{"formula": "amorphous InGaZnO₄ surface with an OH density of 6.9 nm⁻²", "case": "etch step *In + *OH + HF(g) + NH3(g) → *In-F + H2O(g) + NH3(g) (HF turning OH into H2O, with NH3 as the proton's relay, with its F going to In), 1.16 nm² cell", "xc": "r2SCAN+rVV10", "remark": "one patch of a glass that a learned potential made; the saddle covers only a later part of the step; the surface is metastable, as it has a lower form", "oxygen-zinc distance in the transition-state geometry, for the bond that breaks [Å]": 2.13, "lower-bound estimate of the imaginary harmonic frequency at the transition state [cm⁻¹]": 451}